First-principles data

gaseous Al(NMe2) (name: (dimethylamido)aluminium) was studied in G0W0@ωB97X-D3(BJ)//ωB97X-D3(BJ) (remark: not checked against measurements), where its binding energy of occupied level 8 counted down from the HOMO, degenerate levels counted once equals 16.2 eV, its binding energy of occupied level 9 counted down from the HOMO, degenerate levels counted once equals 20.2 eV, its binding energy of occupied level 10 counted down from the HOMO, degenerate levels counted once equals 23.0 eV and its binding energy of occupied level 11 counted down from the HOMO, degenerate levels counted once equals 27.3 eV. Within RPBE//rev-vdW-DF2, the reaction Rh(cyclo[CCHCHCHCH])* → Rh* + cyclo[CCHCHCHCH]* on Si-terminated MnP-type RhSi(011) (axes b < a < c) precovered with 15.2 Si per nm² (slab cell with a surface area of 1.58 nm²) (remark: the surface itself rearranges; an adsorbed state may be short-lived; the saddle has no imaginary mode on a rigid slab) is found to have a barrier height from the adsorbed reactant to the transition state of 1.24 eV. Within DFT-r2SCAN, an H atom (of a hydroxyl; nearest O at 0.992 and 1.74 Å; its O has In at 2.15 Å (which has 6 O), In at 2.25 Å (6 O), In at 2.27 Å (6 O)) at interstitial H (charge +1; as a hydroxyl; nearest metals In at 2.6 Å, In at 2.6 Å, In at 2.6 Å, In at 2.7 Å and In at 2.8 Å) in amorphous In2O3 (remark: such values missed their lab check, which had only other elements; a learned potential made the glass) is found to have a NQCC C_Q for ²H of 0.211 MHz and an asymmetry parameter η of the electric field gradient tensor of 0.04. Within transition-state theory on r2SCAN+rVV10 with PBEsol's prefactor, a single Zr adatom at a B step (with a triangular microfacet) of Pt(111) (remark: this method missed its lab check on barriers; the adatom is metastable, as it's lower once it enters or rearranges the surface; the slab's magnetism may be an artefact; the prefactor is assumed, and may be tenfold off; only a scale, as the barrier is under 3 kT) is found to have an exchange rate per path for step descent at 25 °C of 6e+11 s⁻¹, an exchange rate per path for step descent at 100 °C of 8.2e+11 s⁻¹, an exchange rate per path for step descent at 250 °C of 1.2e+12 s⁻¹ and an exchange rate per path for step descent at 400 °C of 1.4e+12 s⁻¹. Within DD-PBE0 on HSE06 geometries, a defect pair of an Al dopant on a Zr site and an Al dopant on a Zr site in monoclinic ZrO2 (#14) (charge -1, spin 1/2, about C1 symmetry, nucleus: Al with 4 O at 1.84 to 1.88 Å, part of the defect, 2.65 Å from the atom with the most spin) (remark: this charge is never the stable one; the isotropic part lacks core polarization) is found to have an isotropic component of the aluminum-27 hyperfine interaction of -11.8 MHz and a ²⁷Al anisotropic hyperfine constant b (A∥ = a + 2b) of 0.37 MHz. Within r2SCAN-D4//ωB97X-D3(BJ), the gas-phase protolysis WO2(CH3O)Cl + CH3OH → WO2(CH3O)2 + HCl (remark: the same calculation in ωB97M-V missed its lab check on activation energies; the saddle lies below the separated products) is found to have a singlet TS enthalpy relative to isolated reactants (T = 298 K) of 5.8 kJ mol⁻¹. polar orthorhombic (Pca21) HfO2 with Sr on 3.12% of the cation sites, compensating vacancies on 1.56% of the O sites and uncompensated vacancies on 3.12% of the O sites (stress-free, one quasi-random Hf31SrO61 cell) was studied in r2SCAN+rVV10, where its average Z*_Born(Sr) equals 2.78 e, its average Z*_Born(Hf) equals 5.08 e and its average Z*_Born(O) equals -2.63 e. Within DFT-r2SCAN, an O atom (bonded to 2 In and 2 Zn; 3.83 Å from the defect) at an O vacancy with one H 2.4 Å away (charge -1; as H on metal; the missing O was bonded to 2 In and 2 Zn; the metals nearest to the vacant site are In at 1.8 Å, Zn at 2.2 Å, In at 2.4 Å, Zn at 2.4 Å and Zn at 3.5 Å) in non-crystalline In-Zn oxide of metal composition In:Zn = 1:2 (remark: such values missed their lab check; a learned potential made the glass; it may ionize in a larger cell; metals trap two of the electrons, and in HSE06 such forms are almost never as stable as charge +1) is found to have a C_Q (e²qQ/h) of ¹⁷O of 1.48 MHz and an asymmetry parameter η of the electric field gradient tensor of 0.17. a SnS2 monolayer capped by ZrSSe (Se-Zr-S from the bottom), with the cap layer shifted 7/12 of the long in-plane cell diagonal from AbC CaB stacking (lateral sites named A, B, C from below, anions in upper case, cations in lower case, layers strained to a common in-plane lattice, AbC AbC at 1/3) was studied in r2SCAN+rVV10 (remark: not checked against measurements), where its total energy referenced to the AbC AbC stacking order equals 19.54 meV per unit cell, its interlayer distance between facing atomic planes equals 3.192 Å and its electrostatic potential of the top vacuum region relative to the bottom one equals 76.5 mV. Within r2SCAN+rVV10, MeOH adsorbed on TiN(111), with a full layer of F in the places of the next N (coverage 1.08 per nm², intact) (remark: an idealized termination) is found to have a q_ads (Bader, net) of 0.02 e and a work function change upon adsorption of -0.38 eV. Within HISS, a Ga vacancy near the interface of Al2O3 on As-terminated In0.5Ga0.5As(001) (2.4 Å into the In0.5Ga0.5As from interface 1, the upper As-terminated (001) face of In0.5Ga0.5As against Al2O3, at a site bonded to 4 As, Fermi level at the VBM of In0.5Ga0.5As, against α-Ga) (remark: one site in one model; the defect moves or rebonds away from this site; a hybrid's energy for a metal is a doubtful reference; not checked against measurements) is found to have a formation energy (q = +1) of 1.97 eV. A defect pair of a F dopant on an O site and an Y dopant on a Zr site in hafnium zirconium oxide HfZrO4 (#7) (polar orthorhombic phase, Hf and Zr in alternate (001) planes, charge -1, spin 1/2, on the O site with 1 Hf and 2 Zr at a mean 2.11 Å, about C1 symmetry, nucleus: Y with 7 O at 2.14 to 3.05 Å and 1 F at 2.34 Å, part of the defect, 4.01 Å from the atom with the most spin) was studied in r2SCAN on HSE06 geometries (remark: hardly checked against measurements for such a metal; this charge is never the stable one; the isotropic part lacks core polarization), where its ⁸⁹Y Fermi contact coupling a_iso equals 0.12 MHz and its axial component b of the ⁸⁹Y hyperfine tensor (where A∥ = a + 2b) equals -0.04 MHz. Within r2SCAN+rVV10//rev-vdW-DF2, the reaction HCHO* → HCO* + H* on Ru(0001) precovered with 1.3 cod per nm² (1.59 nm² cell, cod: 1,5-cyclooctadiene) (remark: the same calculation in rev-vdW-DF2 missed its lab check on clean surfaces' barriers) is found to have a barrier height from the adsorbed reactant to the transition state of 0.26 eV and a reverse activation energy relative to the separately adsorbed products of 0.67 eV. Within DFT-r2SCAN, Sb-substituted rutile GeO2 (P42/mnm) ([Sb] = 1.5×10²¹ cm⁻³, 4.17% of Ge sites) (periodically repeated neutral dopants, lattice constants fixed at the undoped r2SCAN values, no SOC) (remark: not checked against measurements) is found to have a shift of the valence band maximum on doping, referenced to the host atomic cores of -0.070 eV, a VBM spectral weight of 99 %, an antimony character of the valence band edge of 0.0 %, a ΔE_C on doping (host-core aligned) of -0.116 eV, a spectral weight P_Km(k) of the conduction band edge state of 99 % and a Sb share of the CB edge of 5.4 %. A defect pair of Au on a lattice site and C at an interstitial site in diamond cubic Si (most stable geometry for each charge state) was studied in DD-r2SCAN (remark: the spin is unsure), where its lowest eigenvalue of the elastic dipole tensor in charge state 0 (positive for lattice expansion) equals -6.9 eV, its intermediate principal elastic dipole component, charge 0 (sign convention: positive = expansive) equals 4.3 eV and its P_1 in the 0 charge state (elastic dipole principal values ordered P_1 ≥ P_2 ≥ P_3, positive for dilatation of the crystal) equals 15.4 eV. The band of the rock of CH3 bonded to Si (mixed with the antisymmetric Si-C stretch of CH3 bonded to Si; the 2nd highest in wavenumber of 3 such; 2 modes per cell) at the reacting site after the step SiMe3(NMe2) → SiMe3* + NMe2* on clean low-quartz SiO2(0001) terminated by siloxane bridges (1.4 nm² per periodic cell) was studied in r2SCAN+rVV10 (remark: such values missed their lab check in r2SCAN+rVV10; the product may have lower forms), where its mean harmonic wavenumber weighted by IR intensity equals 767 cm-1 and its ω_harm (D in place of H) equals 625 cm-1.